{"compound": "Ti5Si3", "space_group": "P63/mcm", "system": "interstitial Cl next to a vacancy of Ti, vacancy on the 6g Ti site", "method": "r2SCAN", "remark": "not checked against measurements; a lower pair with a displaced host atom isn't counted", "relative formation energy of Cl (most stable site = 0) under extreme Ti-rich conditions, at which a native defect forms at no energy cost [eV]": 3.30, "relative formation energy of Cl (most stable site = 0) under extreme Si-rich conditions, at which a native defect forms at no energy cost [eV]": 1.73, "E_f − E_f,min for Cl sites at mid-range chemical potentials [eV]": 2.51}